{"formula": "wurtzite AlN with B on 8.33% of the cation sites", "case": "(0001) film at +2% biaxial strain, one quasi-random Al44B4N48 cell", "xc": "r²SCAN+rVV10", "remark": "not checked against measurements", "vL along c at constant D [km/s]": 10.84}
{"formula": "w-AlN:Lu with Lu at 8.33% of cation sites", "case": "zero external stress, random alloy modelled by one Al₄₄Lu₄N₄₈ SQS", "xc": "DFT-HSE06", "vL along c at constant D [km/s]": 9.38}
{"formula": "w-AlN:In with In at 8.33% of cation sites", "case": "(0001) film, -1% biaxial strain, one Al₄₄In₄N₄₈ SQS", "xc": "DFT (LDA)", "remark": "not checked against measurements", "vL along c at constant D [km/s]": 10.35}
{"formula": "wurtzite-type Al₀.₇₅Sc₀.₂₅N containing Si at 6.25% of cation sites and charge-balancing cation vacancies at 2.08% of cation sites", "case": "(0001) film, -2% biaxial strain, one Al₃₂Sc₁₂Si₃N₄₈ SQS", "xc": "DFT-r2SCAN", "remark": "not checked against measurements", "vL along c at constant D [km/s]": 9.64}
{"formula": "wurtzite Al0.75Sc0.25N with Zr on 6.25% of the cation sites and compensating vacancies on 2.08% of the cation sites", "case": "(0001) film at +3% biaxial strain, one quasi-random Al32Sc12Zr3N48 cell", "xc": "DFT (LDA)", "remark": "not checked against measurements", "vL along c at constant D [km/s]": 7.58}
{"formula": "w-GaN:Gd with Gd at 33.3% of cation sites", "case": "zero external stress, random alloy modelled by one Ga₃₂Gd₁₆N₄₈ SQS", "xc": "DFT-HSE06", "remark": "not checked against measurements", "vL along c at constant D [km/s]": 5.91}
{"formula": "wz-AlN:Zn,Ti with 12.5% Zn and 12.5% Ti as percentages of all cation sites", "case": "zero external stress, random alloy modelled by one Al₃₆Zn₆Ti₆N₄₈ SQS", "xc": "DFT (LDA)", "vL along c at constant D [km/s]": 9.22}
{"formula": "wurtzite AlN with Zn on 16.7% of the cation sites and Hf on 16.7% of the cation sites", "case": "(0001) film at -2% biaxial strain, one quasi-random Al32Zn8Hf8N48 cell", "xc": "DFT-r2SCAN", "remark": "not checked against measurements", "vL along c at constant D [km/s]": 7.84}
{"formula": "w-AlN:La with La at 33.3% of cation sites", "case": "(0001) film, -2% biaxial strain, one Al₃₂La₁₆N₄₈ SQS", "xc": "DFT (LDA)", "remark": "not checked against measurements", "vL along c at constant D [km/s]": 7.10}
{"formula": "wurtzite ZnO with Mg on 25% of the cation sites, with the dopants filling whole columns along c", "case": "stress-free, Zn36Mg12O48 cell", "xc": "DFT-PBEsol", "remark": "not checked against measurements", "vL along c at constant D [km/s]": 6.62}
{"formula": "wurtzite AlN with Sc on 8.33% of the cation sites", "case": "(0001) film at +2% biaxial strain, one quasi-random Al44Sc4N48 cell", "xc": "DFT-r2SCAN", "remark": "not checked against measurements", "vL along c at constant D [km/s]": 10.06}
{"formula": "wurtzite AlN with B on 12.5% of the cation sites and La on 12.5% of the cation sites", "case": "stress-free, one quasi-random Al36B6La6N48 cell", "xc": "DFT-r2SCAN", "vL along c at constant D [km/s]": 8.88}
{"formula": "wurtzite AlN with Y on 25% of the cation sites, with the dopants filling whole columns along c", "case": "stress-free, Al36Y12N48 cell", "xc": "r²SCAN+rVV10", "vL along c at constant D [km/s]": 8.96}
{"formula": "w-GaN:Gd with Gd at 8.33% of cation sites", "case": "(0001) film, 0% biaxial strain, one Ga₄₄Gd₄N₄₈ SQS", "xc": "DFT (LDA)", "remark": "not checked against measurements", "vL along c at constant D [km/s]": 7.30}
{"formula": "wz-AlN:Zn,Zr with 16.7% Zn and 16.7% Zr as percentages of all cation sites", "case": "(0001) film, 0% biaxial strain, one Al₃₂Zn₈Zr₈N₄₈ SQS", "xc": "DFT-PBEsol", "remark": "not checked against measurements", "vL along c at constant D [km/s]": 8.12}
{"formula": "wz-GaN:Mg,Ge with 8.33% Mg and 8.33% Ge as percentages of all cation sites", "case": "zero external stress, random alloy modelled by one Ga₄₀Mg₄Ge₄N₄₈ SQS", "xc": "r²SCAN+rVV10", "remark": "not checked against measurements", "vL along c at constant D [km/s]": 8.08}